At the HISS level, N on O's site in amorphous InGaZnO4 (at an O site originally bonded to Ga at 1.89 Å, Zn at 1.95 Å, In at 2.12 Å) (remark: a learned potential made the glass; not checked against measurements, and a related check on crystals missed; a single hole may be bound too weakly; one site in one model; includes a lasting rearrangement of the glass) shows a defect correlation energy U_eff of 0.43 eV.